First-principles data

[r2SCAN ΔSCF on r2SCAN+rVV10 geometries] Pt(111) (clean surface), surface Pt atom (bonded to 9 Pt, and to Cl of the adsorbate; 0.1 Å above the adsorbate-free surface's top heavy atom) beside reacted ClF3 (split into ClF (on Pt) and 2 × F (on Pt)), coverage 0.94 × 10¹⁴ cm⁻² (remark: its lab check passed, but had no case like this; other products may be lower): Pt 4f7/2 binding energy (referenced to the Fermi level, calibrated to one measured line) = 71.23 eV, Pt 4f7/2 binding energy shift relative to the substrate peak = 0.17 eV, initial-state term of ΔE_B(Pt 4f7/2) relative to the substrate line = 0.09 eV, screening component of the substrate-referenced platinum 4f7/2 binding-energy shift = 0.08 eV